According to r2SCAN+rVV10, the etch step (*Ge)(*Si)SiCl2 + HCl(g) → (*Si)SiCl3 + *GeH (HCl breaking the Si-Ge back bond; once the site has reacted with 1 Cl2; Ge in place of one of the site's Si neighbours) on dimer-reconstructed Si(100)-(2×1) surface with each dimer atom capped by one Cl (1.18 nm² cell) (remark: includes the strain of a crowded layer) has a zero-point correction to the activation barrier (from the adsorbed state) of -0.05 eV, a zero-point correction to the transition-state energy (relative to the separated reactants) of -0.01 eV, a zero-point correction to the adsorption energy before reaction of 0.03 eV and a zero-point correction to the reaction energy (from the separated reactants to the product) of 0.08 eV.
At the r2SCAN+rVV10 level, the reaction O-H* + TiBr4 → O-TiBr3* + HBr (first ligand exchange) on α-cristobalite SiO$_2$(101) at a hydroxyl coverage of 4.9 nm⁻² (one OH per silanol Si) (1.63 nm² cell) shows a zero-point correction to the activation barrier (from the adsorbed state) of -0.11 eV, a zero-point correction to the transition-state energy (relative to the separated reactants) of -0.09 eV, a zero-point correction to the adsorption energy before reaction of 0.02 eV and a zero-point correction to the reaction energy (from the separated reactants to the separated products) of -0.14 eV.